Simulation summary

At the r²SCAN+rVV10 level, a C atom (bonded to 3 H and C; 2.1 Å above the adsorbate-free surface's top heavy atom) of intact adsorbed InEt3 on bare a-InGaZnO₄ (surface coverage 0.86 nm⁻²) (remark: one small patch, and a learned potential made the glass; at best metastable, as a reacted form is lower) shows a C-H bond length (min) of 1.09 Å, a largest bonded C–H distance of 1.10 Å and a carbon–carbon bond length of 1.53 Å.